First-principles data

According to r2SCAN, MgCd2ZnTe4 (R3m) has a unit cell dimension a of 4.537 Å, a cell parameter along the c axis of 44.65 Å, a theoretical density of 5.163 g/cm^3 and an average nearest-neighbour interatomic distance of 2.753 Å.
According to HSE06, MnZn2CoSe4 (P-42m) (+1.5% uniaxial strain along [001], other dimensions held) has an average nearest-neighbour interatomic distance of 2.527 Å, a minimum distance from Se to its nearest neighbors of 2.522 Å and a distance from Se to its farthest first-shell neighbor of 2.544 Å.